formula & space group & theory & electron mass m* in the basal (ab) plane [mₑ] & m$_{e}$*[001] [mₑ] \\
\hline
Ba1 Ga1 Np1 O6 & P312, trigonal & r²SCAN & 43 & 34 \\